Computed values

pyridine adsorbed on bare Ti(0001), coverage 0.84 per nm², intact / r2SCAN+rVV10 (remark: the slab's magnetism is unchecked; the slab's magnetism is probably much exaggerated) / work function change on adsorption -0.47 eV / magnitude of the adsorbate's Hirshfeld spin moment 0.15 μB